Calculated properties

rock-salt ScN [Fm-3m], +2.4% uniaxial strain along [110], other dimensions held; LDA; calculated bandgap 0.00 eV; vs measured: unstrained ScN (Fm-3m): band gap = 0.9 eV